formula & space group & case & theory & remark & substitutional energy [eV] \\
\hline
K$_{2}$PbHgCl$_{6}$ & #146 & strontium replacing potassium (site 2 of 2), 1 of 6 replaced & DFT-r2SCAN & - & -1.76 \\
CsRb$_{2}$YI$_{6}$ & #146 & tellurium replacing iodine (site 1 of 2), 1 of 18 replaced & MS-B86bl & doubtful: it includes the strain energy of another functional's geometry & 2.00 \\
wurtz-stannite Cu$_{2}$HgSiS$_{4}$ & - & tin replacing silicon, 1 of 4 replaced & SevenNet-0 (machine-learned potential) & - & 0.86 \\
LiBa3Ta2O9 & P-3m1 & Ru substituting for Ta, 1 in 6 & DFT-HSE06 & - & 4.88 \\
Fr$_{2}$CdSe$_{2}$ & #72 & mercury replacing cadmium, 1 of 6 replaced & PET-MAD-S 1.6 (machine-learned potential) & - & 0.98 \\
permingeatite (Cu$_{3}$SbSe$_{4}$) & - & magnesium replacing antimony, 1 of 4 replaced & DFT-PBEsol & - & -1.55 \\
ordered HgS$_{0.4}$Te$_{0.6}$ & #22 & iodine replacing tellurium (site 1 of 2), 1 of 9 replaced & DFT-HSE06 & - & 0.24 \\
Zr3GeO8 & I-42m & Pb substituting for Ge, 1 in 4 & r²SCAN+rVV10 & - & 3.68 \\
CaGa$_{4}$O$_{7}$ & #15 & ruthenium replacing gallium (site 2 of 2), 1 of 16 replaced & DFT-HSE06 & - & 4.74 \\
Ti2Pd3 & C2/m & In substituting for Ti, 1 in 12 & DFT-PBEsol & - & 0.11 \\
AgHg2BS4 & Pmn21 & Se substituting for S (site 3 of 3), 1 in 16 & DFT-PBEsol & - & 0.22 \\
B$_{3}$Si & #12 & zinc replacing boron (site 4 of 4), 1 of 48 replaced & PET-OMat-S (machine-learned potential) & - & 3.39 \\
Zr5Pb3Se & P63/mcm & S substituting for Se, 1 in 4 & DFT-PBEsol & - & -0.87 \\
FeCo$_{2}$NiSe$_{6}$ & #146 & manganese replacing cobalt (site 2 of 2), 1 of 6 replaced & DFT-PBEsol & - & 0.03 \\
Nb2S & C2/m & N substituting for S (site 1 of 2), 1 in 12 & DFT-PBEsol & - & 1.42 \\
La$_{4}$Sn$_{3}$ & #220 & aluminum replacing tin, 1 of 12 replaced & SevenNet-0 (machine-learned potential) & - & 1.39 \\